Calculated properties

rhombohedral Zr2Ta3C5 (space group R-3m, rhombohedral) by MACE-MPA-0 (machine-learned potential) => lowest optical phonon at the zone centre (negative if imaginary) 83.21 cm⁻¹
trigonal In3P2As (space group P3m1, trigonal) by PBE+D3 (remark: without LO-TO splitting) => highest zone-center phonon frequency 319 cm-1
germanium selenide, 2D form, +0.8% biaxial strain in its plane by MS2 => energy relative to the unstrained cell 0.741 meV/atom, mean in-plane stress, positive in tension 0.434 N/m
trigonal Mn2Sb2O5 (space group P-3m1, trigonal) by optB88-vdW => largest spin moment on one atom 4.516 μB
tetragonal Ti5CN4 (space group I4/m, tetragonal) by PET-OMat-S (machine-learned potential) => volume 9.7 Å³/atom
tetragonal ZrMoRu2N2 (space group P4mm, tetragonal) by DFT-LDA => density of states within about 0.2 eV of the Fermi level 0.768 states/eV per atom
trigonal ordered CoPdSi0.5Ge0.5 (space group P3m1, trigonal) by DFT (PBE) => formation energy -0.19 eV/atom
cubic ordered Sr0.5Ca0.5ZrO3 (space group Fm-3m, cubic) by DFT (PBEsol) => volume 13.9 Å³/atom